{"formula": "Ba2 Ge1 Si1", "case": "slab cut parallel to the (010) plane, thickness ≈ 8 Å, indices referred to the ordered cell, As substituted for the outermost Si", "xc": "PBE+D3(BJ)", "calculated band gap E_g [eV]": 0.00}